| crystal | system | method | remark | electron barrier shift ΔΦe at the upper interface (nonstoichiometric minus stoichiometric) [eV] |
|---|---|---|---|---|
| a shorted capacitor of polar (Pca21) Hf0.5Zr0.5O2 (001) between Ta-ended TaN(111) electrodes | 8 cation planes thick, ordered alloy, rock-salt TaN strained to fit the film, abrupt single-domain model, polarization counted from cubic fluorite, with 1/2 O removed and 1/2 F added for each outermost cation at its top interface, polarized away from the top interface | RPBE on r2SCAN+rVV10 geometries | not checked against measurements; an electrode reconstructed in the reference capacitor | 0.16 |
| MFM capacitor at V = 0 (film: Pca21 Hf0.5Zr0.5O2 (001), both electrodes: RuO2 (100) with O termination) | 8 cation planes thick, ordered alloy, rutile RuO2 strained to fit the film, abrupt single-domain model, polarization counted from cubic fluorite, with 1/2 H added for each outermost cation at its top interface, polarized away from the top interface | PBEsol on r2SCAN+rVV10 geometries | not checked against measurements; sensitive to spin; sensitive to spin in the reference capacitor; the reference film became distorted at an interface | -0.58 |
| shorted FeCAP made of (111)-oriented Pca21 Hf0.5Zr0.5O2 and Ru(0001) electrodes | 6 cation planes thick, ordered alloy, hcp Ru strained to fit the film, abrupt single-domain model, polarization counted from cubic fluorite, with Ge in place of all the outermost cations at its top interface, polarized away from the top interface | RPBE on r2SCAN+rVV10 geometries | not checked against measurements | 0.60 |
| short-circuited TiN(111)/wz-Al0.67Sc0.33N(0001)/TiN(111) heterostructure with each electrode terminated by its Ti plane | 8 cation planes thick, ordered alloy with zigzag chains of the rarer cation, rock-salt TiN strained to fit the film, single domain, with Ga in place of all the outermost cations at its top interface, polarized toward the top interface | RPBE on r2SCAN+rVV10 geometries | not checked against measurements; the electrode is strained by up to 5.6%; an interface reacted | -1.10 |
| MFM capacitor at V = 0 (film: Pca21 Hf0.5Zr0.5O2 (001), both electrodes: TiN (111) with Ti termination) | 8 cation planes thick, ordered alloy, rock-salt TiN strained to fit the film, single domain, polarization counted from cubic fluorite, with Sn in place of all the outermost cations at its top interface, polarized away from the top interface | RPBE on r2SCAN+rVV10 geometries | not checked against measurements; an interface reacted; the film became distorted at an interface; the reference film became distorted at an interface | 1.57 |
| shorted Hf0.5Zr0.5O2-based FeCAP (Pca21 phase, (111) orientation) with Rh(111) electrodes | 6 cation planes thick, ordered alloy, fcc Rh strained to fit the film, abrupt single-domain model, polarization counted from cubic fluorite, with 1/2 H added for each outermost cation at its top interface, polarized toward the top interface | r2SCAN+rVV10 | not checked against measurements | 0.01 |
| shorted FeCAP made of (111)-oriented Pca21 ZrO2 and Ru(0001) electrodes | 6 cation planes thick, hcp Ru strained to fit the film, abrupt single-domain model, polarization counted from cubic fluorite, with 1/2 O removed and 1/2 N added for each outermost cation at its top interface, polarized away from the top interface | TASK on r2SCAN+rVV10 geometries | not checked against measurements | -0.12 |
| short-circuited Ru(0001)/wurtzite AlN(0001)/Ru(0001) capacitor | 8 cation planes thick, hcp Ru strained to fit the film, abrupt single-domain model, with 1/3 N removed for each outermost cation at its top interface, polarized away from the top interface | RPBE on r2SCAN+rVV10 geometries | not checked against measurements; sensitive to the k-mesh in the reference capacitor | -0.60 |
| shorted Hf0.5Zr0.5O2-based FeCAP (Pca21 phase, (111) orientation) with Pt(111) electrodes | 6 cation planes thick, ordered alloy, fcc Pt strained to fit the film, abrupt single-domain model, polarization counted from cubic fluorite, with 1/2 O added for each outermost cation at its top interface, polarized toward the top interface | r2SCAN+rVV10 | not checked against measurements; an electrode reconstructed; the film became distorted at an interface; an electrode reconstructed in the reference capacitor | 1.18 |
| a shorted capacitor of wurtzite Al0.67Sc0.33N (0001) between Pt(111) electrodes | 8 cation planes thick, ordered alloy with zigzag chains of the rarer cation, fcc Pt strained to fit the film, single domain, with 1/3 F added for each outermost cation at its top interface, polarized away from the top interface | RPBE on r2SCAN+rVV10 geometries | not checked against measurements; an interface reacted | 0.19 |
| shorted FeCAP made of (001)-oriented Pca21 HfO2 and W(110) electrodes | 8 cation planes thick, bcc W strained to fit the film, abrupt single-domain model, polarization counted from cubic fluorite, with 1/2 O added for each outermost cation at its top interface, polarized toward the top interface | RPBE on r2SCAN+rVV10 geometries | not checked against measurements | -0.20 |
| shorted FeCAP made of (111)-oriented Pca21 HfO2 and Ru(0001) electrodes | 6 cation planes thick, hcp Ru strained to fit the film, abrupt single-domain model, polarization counted from cubic fluorite, with 1/2 O removed and 1/2 N added for each outermost cation at its top interface, polarized away from the top interface | PBEsol on r2SCAN+rVV10 geometries | not checked against measurements | -0.05 |
| wurtzite Al0.67Sc0.33N(0001) capacitor with short-circuited Mo(110) electrodes | 8 cation planes thick, ordered alloy with zigzag chains of the rarer cation, bcc Mo strained to fit the film, single domain, with 1/3 O added for each outermost cation at its top interface, polarized toward the top interface | TASK on r2SCAN+rVV10 geometries | not checked against measurements; an interface reacted | -0.19 |
| a shorted capacitor of polar (Pca21) Hf0.5Zr0.5O2 (001) between W(110) electrodes | 8 cation planes thick, ordered alloy, bcc W strained to fit the film, abrupt single-domain model, polarization counted from cubic fluorite, with 1/2 O added for each outermost cation at its top interface, polarized toward the top interface | PBEsol on r2SCAN+rVV10 geometries | not checked against measurements | -0.51 |
| short-circuited CoSi2/o-Hf0.5Zr0.5O2/CoSi2 heterostructure (polar Pca2_1 phase, Si-terminated electrodes, all layers (001)-oriented) | 8 cation planes thick, ordered alloy, fluorite-type CoSi2 strained to fit the film, abrupt single-domain model, polarization counted from cubic fluorite, with 1/2 F added for each outermost cation at its top interface, polarized away from the top interface | PBEsol on r2SCAN+rVV10 geometries | not checked against measurements; the electrode is strained by up to 5.1%; an electrode reconstructed | -0.02 |
| MFM capacitor at V = 0 (film: Pca21 HfO2 (001), both electrodes: TiN (111) with Ti termination) | 8 cation planes thick, rock-salt TiN strained to fit the film, abrupt single-domain model, polarization counted from cubic fluorite, with 1/2 O added and 1/2 H added for each outermost cation at its top interface, polarized toward the top interface | LDA on r2SCAN+rVV10 geometries | not checked against measurements | -0.06 |